DFT results

r2SCAN predicts that LiNi₂Pd₉Te₂ (lithium nickel palladium telluride) (space group No. 123) has a volume of 16.2 Å³/atom.
r²SCAN+U predicts that Sr₈Ti₅Re₃O₂₄ (strontium titanium rhenium oxide) (space group No. 83) has a volume of 12.2 Å³/atom.
PBEsol gives NiCoSe4 (space group P21/c) a volume of 16.1 Å³/atom.
r2SCAN gives Zn₃WO₆ (zinc tungsten oxide) (space group No. 33) a volume of 11.0 Å³/atom.